Simulation summary

Crystal & Symmetry & Method & Result \\
\hline
CuBe$_{2}$AlO$_{4}$ & #164 & r2SCAN, quasi-harmonic to first order & r2SCAN-calculated average linear thermal expansivity at room temperature 5.9 ppm/K; r²SCAN mean coefficient of linear thermal expansion (CLTE) between 300 and 1000 K 8.5 ppm/K; average Grüneisen parameter at room temperature (r2SCAN) 1.14; isochoric temperature derivative of pressure at room temperature from r2SCAN 3.47 MPa/K \\
NiGe$_{2}$O$_{6}$ & #136 & r2SCAN, quasi-harmonic to first order & r2SCAN-calculated average linear thermal expansivity at room temperature 5.4 ppm/K; r²SCAN mean coefficient of linear thermal expansion (CLTE) between 300 and 1000 K 7.2 ppm/K; average Grüneisen parameter at room temperature (r2SCAN) 1.24; isochoric temperature derivative of pressure at room temperature from r2SCAN 3.83 MPa/K \\
BaEuF$_{4}$ & #11 & r2SCAN, quasi-harmonic to first order & r2SCAN-calculated average linear thermal expansivity at room temperature 24.4 ppm/K; average Grüneisen parameter at room temperature (r2SCAN) 1.92; isochoric temperature derivative of pressure at room temperature from r2SCAN 4.50 MPa/K \\
ZrSn3O8 & Immm & r2SCAN, quasi-harmonic to first order & r2SCAN-calculated average linear thermal expansivity at room temperature 3.2 ppm/K; r²SCAN mean coefficient of linear thermal expansion (CLTE) between 300 and 1000 K 4.4 ppm/K; average Grüneisen parameter at room temperature (r2SCAN) 0.75; isochoric temperature derivative of pressure at room temperature from r2SCAN 1.90 MPa/K \\